First-principles data

Ni2Zn3 (space group P4/m) was studied in phonons alone in PBEsol, at 300 K, where its electronic mean free path ℓ at T = 300 K equals 14.6 nm.